Simulation summary

When BaWO4 (I41/a) is measured, the formation enthalpy is -407.7 kcal/mol (298 K). Within DFT (r2SCAN), scheelite-type BaWO₄ (I4₁/a) is found to have an E_f of -2.88 eV per atom.

Within DFT (r2SCAN), barite-type EuSO₄ is found to have an E_f of -2.35 eV per atom.

WSeS (P3̄m1) was studied in rev-vdW-DF2, where its E_f equals -0.71 eV per atom.

Within DFT-PBE, the Sc-Ir-Ga compound ScIr₆Ga (Fm3̄m) is found to have an E_f of -0.30 eV per atom.

the cesium nickel iodide Cs₂NiI₆ (Fm3̄m) was studied in r2SCAN+rVV10, where its E_f equals -0.85 eV per atom.

Within r2SCAN+rVV10, the cadmium manganese telluride Cd₂Mn₃Te₅ (R3m) is found to have an E_f of -0.47 eV per atom.

the potassium gold iodide KAuI₃ (C2/m) was studied in r2SCAN+rVV10, where its E_f equals -0.72 eV per atom.

Within r2SCAN+rVV10, the rubidium silver niobium sulfide Rb₂AgNbS₄ (Pccm) is found to have an E_f of -1.15 eV per atom.

MnAu(SO₄)₂ (P1̄) was studied in r2SCAN+U, where its E_f equals -1.40 eV per atom.

Within DFT (r2SCAN), the Ir-In compound IrIn₃ (I4/mmm) is found to have an E_f of -0.23 eV per atom.

the lutetium tantalum cobalt boride LuTaCo₆B₄ (P6/mmm) (NM calculation) was studied in DFT (r2SCAN), where its E_f equals -0.36 eV per atom.

the lithium copper indium selenide LiCuIn₂Se₄ (I4̄) was studied in r2SCAN+rVV10, where its E_f equals -0.78 eV per atom.